DFT results

| formula | case | method | remark | log10 of the equilibrium site occupancy (fraction of sites) by the intact molecule at 400 °C, neglecting reactions |
|---|---|---|---|---|
| non-crystalline SiO2 with 4.1 surface OH groups per square nanometer | WF6 adsorbed on a full inhibitor layer of (dimethylamino)trimethylsilane (bound by SiMe3(NMe2) + H* → SiC3H9* + C2H7N; 2.8 per nm²), less one molecule per cell,, 1.45 nm² surface unit cell, gas-phase pressure of 10 Pa | transition-state theory on ωB97M-V//r2SCAN+rVV10 | not checked against measurements; one patch of a glass that a learned potential made; the slab has a lower form; with estimated vibrations | -9.6 |